- anatase TiO2 with 1 La for Ti and 1 Sb for Ti in 16 formula units, lowest arrangement found, stress-free, space group P1, the ideal anatase cell's axes a ≤ b: DFT (PBEsol) (remark: the same calculation in r2SCAN+rVV10 missed its lab check; functionals give different space groups; the cell is polar, so this may be a frozen ferroelectric's response) soft-mode frequency along the a axis 252 cm-1, soft-mode frequency (E ∥ b) 124 cm-1, soft-mode frequency (E ∥ c) 359 cm-1, soft-mode fraction of the ionic dielectric tensor component ε_ion,aa 0.12, soft-mode dielectric strength normalised to the sum over all polar phonons (E ∥ b) 0.16, soft-mode fraction of the ionic dielectric tensor component ε_ion,cc 0.12
- 8-formula-unit perovskite BaTiO3 cell containing 1 In and 1 Ta in place of Ti atoms, lowest-energy configuration found, zero stress, space group Cm, pseudocubic axes with a ≤ b ≤ c: DFT (LDA) (remark: the same calculation in r2SCAN+rVV10 missed its lab check; the cell is polar, so this may be a frozen ferroelectric's response) soft-mode frequency along the a axis 133 cm-1, soft-mode frequency (E ∥ b) 133 cm-1, soft-mode frequency (E ∥ c) 167 cm-1, soft-mode fraction of the ionic dielectric tensor component ε_ion,aa 0.12, soft-mode dielectric strength normalised to the sum over all polar phonons (E ∥ b) 0.12, soft-mode fraction of the ionic dielectric tensor component ε_ion,cc 0.26
- Ba4Hf3O10 (Ruddlesden-Popper), (001) film, 0% epitaxial strain, I4/mmm phase, ideal RP cell axes, a ≤ b: r2SCAN+rVV10 (remark: this method missed its lab check; r2SCAN+rVV10 missed a lab check of how strain shifts anatase's soft mode) soft-mode frequency along the a axis 114 cm-1, soft-mode frequency (E ∥ b) 114 cm-1, soft-mode frequency (E ∥ c) 126 cm-1, soft-mode fraction of the ionic dielectric tensor component ε_ion,aa 0.35, soft-mode dielectric strength normalised to the sum over all polar phonons (E ∥ b) 0.35, soft-mode fraction of the ionic dielectric tensor component ε_ion,cc 0.29
- rutile TiO2 with 1 In for Ti and 1 Ta for Ti in 16 formula units, lowest arrangement found, stress-free, space group Cm, the ideal rutile cell's axes a ≤ b: r2SCAN+rVV10 (remark: this method missed its lab check; the rutile cell can't hold a distortion that may lower it; functionals disagree on how polar it is; the cell is polar, so this may be a frozen ferroelectric's response; undoped rutile TiO2 comes out much too soft) soft-mode frequency along the a axis 35 cm-1, soft-mode frequency (E ∥ b) 35 cm-1, soft-mode frequency (E ∥ c) 50 cm-1, soft-mode fraction of the ionic dielectric tensor component ε_ion,aa 0.36, soft-mode dielectric strength normalised to the sum over all polar phonons (E ∥ b) 0.36, soft-mode fraction of the ionic dielectric tensor component ε_ion,cc 0.68